First-principles data

Calculations on S on N's site next to a vacancy of Ga in wurtzite GaN in P63mc (charge -1, spin 1/2, about C1 symmetry, nucleus: Ga with 4 N at 1.93 to 1.95 Å, 1.93 Å from the atom with the most spin) with HSE06 (remark: the isotropic part lacks core polarization) yield a gallium-69 contact hyperfine constant of -104 MHz and a Ga-69 dipolar hyperfine constant A_dip (A∥ = A_iso + 2A_dip) of 1.15 MHz.
Calculations on Tc on Ga's site in beta-Ga2O3 in C2/m (charge +2, spin 1, on the Ga site with 6 O at a mean 2.00 Å, about C1 symmetry, nucleus: Ga with 6 O at 1.91 to 2.18 Å, 3.17 Å from the atom with the most spin) with PBEsol on HSE06 geometries (remark: the isotropic part lacks core polarization) yield a gallium-69 contact hyperfine constant of 48.1 MHz and a Ga-69 dipolar hyperfine constant A_dip (A∥ = A_iso + 2A_dip) of 1.68 MHz.